Compound, Symmetry, System, Theory, Electronic density of states near the Fermi level (within about 0.2 eV) [states/eV per atom], Isotropic shear modulus μ (Hill approximation) [GPa], E_VRH [GPa], c11 [GPa], c12 [GPa], c44 [GPa]
TiSb (titanium monoantimonide), "P2₁3, #198", using the ZrSb cell parameters, HSE06, 0.474, 27.78, 70.85, 98.05, 29.86, 24.21